Computed values

We ran HSE06+SOC on electron transport in InS₂Sc (space group R3m) and found that its highest power factor over relaxation time (300 K) is 23 ×10¹⁰ W/(m K² s), its highest power factor over relaxation time (600 K) is 61 ×10¹⁰ W/(m K² s) and its highest power factor over relaxation time (900 K) is 91 ×10¹⁰ W/(m K² s). We ran r²SCAN+SOC on holes in AlF₉Y₂ (space group P-3m1) (remark: The holes are so heavy that they may hop rather than move in bands, which the calculation assumes) and found that its highest power factor over relaxation time (300 K) is 26 ×10¹⁰ W/(m K² s), its highest power factor over relaxation time (600 K) is 30 ×10¹⁰ W/(m K² s) and its highest power factor over relaxation time (900 K) is 30 ×10¹⁰ W/(m K² s). When electron transport in Ag₅AsSe₄ (space group P1) is calculated with HSE06+SOC, the highest power factor over relaxation time (with a coefficient of at least 100 microvolt per K, 300 K) is 6.1 ×10¹⁰ W/(m K² s). We ran r²SCAN+SOC on holes in FO₂P (space group P2₁2₁2₁) (remark: The holes are so heavy that they may hop rather than move in bands, which the calculation assumes) and found that its highest power factor over relaxation time (300 K) is 17 ×10¹⁰ W/(m K² s), its highest power factor over relaxation time (600 K) is 22 ×10¹⁰ W/(m K² s) and its highest power factor over relaxation time (900 K) is 21 ×10¹⁰ W/(m K² s). When electrons in InGaO2 (space group R-3m) is calculated with HSE06+SOC, the highest power factor over relaxation time (with a coefficient of at least 100 microvolt per K, 300 K) is 12 ×10¹⁰ W/(m K² s) and the highest power factor over relaxation time (with a coefficient of at least 100 microvolt per K, 600 K) is 50 ×10¹⁰ W/(m K² s). When holes in Cu₃S₃Sc (space group R-3) is calculated with r²SCAN+SOC (remark: The undoped crystal's own electrons and holes change the coefficient by 10 μV/K or more up to 10¹⁸ per cm³ at 900 K, and the second set's often at heavier doping and lower temperature too. Those values hang on the gap, and on giving electrons and holes the same relaxation time. r2SCAN usually makes a gap too narrow. HSE06 gives these bands a gap of 1.95 eV), the highest power factor over relaxation time (300 K) is 15 ×10¹⁰ W/(m K² s), the highest power factor over relaxation time (600 K) is 42 ×10¹⁰ W/(m K² s) and the highest power factor over relaxation time (900 K) is 62 ×10¹⁰ W/(m K² s). We ran HSE06+SOC on electrons in SrSbSe2F (space group P4/nmm) and found that its highest power factor over relaxation time (with a coefficient of at least 100 microvolt per K, 300 K) is 10 ×10¹⁰ W/(m K² s) and its highest power factor over relaxation time (with a coefficient of at least 100 microvolt per K, 600 K) is 72 ×10¹⁰ W/(m K² s). When electron transport in BrZr (space group R-3m) is calculated with HSE06+SOC, the highest power factor over relaxation time (300 K) is 33 ×10¹⁰ W/(m K² s), the highest power factor over relaxation time (600 K) is 57 ×10¹⁰ W/(m K² s) and the highest power factor over relaxation time (900 K) is 59 ×10¹⁰ W/(m K² s). We ran HSE06+SOC on electrons in Zn2SnSiN4 (space group I-4) and found that its highest power factor over relaxation time (300 K) is 2.0 ×10¹⁰ W/(m K² s), its highest power factor over relaxation time (600 K) is 5.5 ×10¹⁰ W/(m K² s) and its highest power factor over relaxation time (900 K) is 9.8 ×10¹⁰ W/(m K² s). When electrons in KDyS2 (space group R-3m) is calculated with r²SCAN+SOC, the highest power factor over relaxation time (300 K) is 12 ×10¹⁰ W/(m K² s), the highest power factor over relaxation time (600 K) is 34 ×10¹⁰ W/(m K² s) and the highest power factor over relaxation time (900 K) is 62 ×10¹⁰ W/(m K² s). When holes in O₆SnSr₄ (space group R-3c) is calculated with HSE06+SOC (remark: The holes are so heavy that they may hop rather than move in bands, which the calculation assumes), the highest power factor over relaxation time (300 K) is 14 ×10¹⁰ W/(m K² s), the highest power factor over relaxation time (600 K) is 16 ×10¹⁰ W/(m K² s) and the highest power factor over relaxation time (900 K) is 16 ×10¹⁰ W/(m K² s). We ran r²SCAN+SOC on electron transport in LaScSe₆Y₂ (space group R3) and found that its highest power factor over relaxation time (300 K) is 17 ×10¹⁰ W/(m K² s), its highest power factor over relaxation time (600 K) is 32 ×10¹⁰ W/(m K² s) and its highest power factor over relaxation time (900 K) is 37 ×10¹⁰ W/(m K² s). We ran HSE06+SOC on holes in half-Heusler PdSbY and found that its highest power factor over relaxation time (300 K) is 3.9 ×10¹⁰ W/(m K² s), its highest power factor over relaxation time (600 K) is 12 ×10¹⁰ W/(m K² s) and its highest power factor over relaxation time (900 K) is 25 ×10¹⁰ W/(m K² s). When holes in CuMgP₂Y (space group P3m1) is calculated with HSE06+SOC, the highest power factor over relaxation time (with a coefficient of at least 100 microvolt per K, 900 K) is 31 ×10¹⁰ W/(m K² s). We ran r²SCAN+SOC on electrons in CaCl2·6H2O (space group P321) and found that its highest power factor over relaxation time (300 K) is 2.8 ×10¹⁰ W/(m K² s), its highest power factor over relaxation time (600 K) is 7.8 ×10¹⁰ W/(m K² s) and its highest power factor over relaxation time (900 K) is 14 ×10¹⁰ W/(m K² s). We ran HSE06+SOC on electron transport in O₄TiZr (space group P2/c) and found that its highest power factor over relaxation time (300 K) is 16 ×10¹⁰ W/(m K² s), its highest power factor over relaxation time (600 K) is 33 ×10¹⁰ W/(m K² s) and its highest power factor over relaxation time (900 K) is 39 ×10¹⁰ W/(m K² s). When holes in N₂SZr₂ (space group P-3m1) is calculated with HSE06+SOC, the highest power factor over relaxation time (with a coefficient of at least 100 microvolt per K, 600 K) is 8.4 ×10¹⁰ W/(m K² s) and the highest power factor over relaxation time (with a coefficient of at least 100 microvolt per K, 900 K) is 18 ×10¹⁰ W/(m K² s). We ran HSE06+SOC on holes in Mg2SeS (space group R-3m) and found that its highest power factor over relaxation time (with a coefficient of at least 100 microvolt per K, 600 K) is 17 ×10¹⁰ W/(m K² s). We ran HSE06+SOC on holes in Sn2SeS3 (space group Cm) and found that its highest power factor over relaxation time (300 K) is 19 ×10¹⁰ W/(m K² s), its highest power factor over relaxation time (600 K) is 34 ×10¹⁰ W/(m K² s) and its highest power factor over relaxation time (900 K) is 50 ×10¹⁰ W/(m K² s). We ran HSE06+SOC on electron transport in Be₃Te₄Zn (space group P-43m) and found that its highest power factor over relaxation time (300 K) is 14 ×10¹⁰ W/(m K² s), its highest power factor over relaxation time (600 K) is 41 ×10¹⁰ W/(m K² s) and its highest power factor over relaxation time (900 K) is 78 ×10¹⁰ W/(m K² s). We ran HSE06+SOC on holes in Li14P2O3N6 (space group P-3) and found that its highest power factor over relaxation time (300 K) is 35 ×10¹⁰ W/(m K² s), its highest power factor over relaxation time (600 K) is 47 ×10¹⁰ W/(m K² s) and its highest power factor over relaxation time (900 K) is 48 ×10¹⁰ W/(m K² s). When electron transport in AsLaO₂Ti (space group Cmcm) is calculated with HSE06+SOC, the highest power factor over relaxation time (300 K) is 11 ×10¹⁰ W/(m K² s), the highest power factor over relaxation time (600 K) is 30 ×10¹⁰ W/(m K² s) and the highest power factor over relaxation time (900 K) is 43 ×10¹⁰ W/(m K² s). When holes in half-Heusler BiLuNi (space group F-43m) is calculated with HSE06+SOC, the highest power factor over relaxation time (with a coefficient of at least 100 microvolt per K, 600 K) is 11 ×10¹⁰ W/(m K² s) and the highest power factor over relaxation time (with a coefficient of at least 100 microvolt per K, 900 K) is 17 ×10¹⁰ W/(m K² s). When electron transport in ClH₂O₆RbSe₂Zn (space group P2/c) is calculated with r²SCAN+SOC, the highest power factor over relaxation time (300 K) is 4.1 ×10¹⁰ W/(m K² s), the highest power factor over relaxation time (600 K) is 9.0 ×10¹⁰ W/(m K² s) and the highest power factor over relaxation time (900 K) is 14 ×10¹⁰ W/(m K² s).